Calculated properties

formula	symmetry	method	result
nickel zinc selenide Ni5ZnSe	No. 123	r2SCAN	plasma frequency ωp 1.85 eV; RMS Fermi velocity 2.23 ×10⁵ m/s; ρ0λ product 36.6 ×10⁻¹⁶ Ω m²; plasma frequency along the direction where it is lowest 1.74 eV; ωp,max 2.04 eV; ρ0λ along the best axis 34.0 ×10⁻¹⁶ Ω m²
intermetallic Ba3Ir4Zn4	No. 217	r2SCAN	plasma frequency ωp 0.66 eV; RMS Fermi velocity 3.14 ×10⁵ m/s; ρ0λ product 358 ×10⁻¹⁶ Ω m²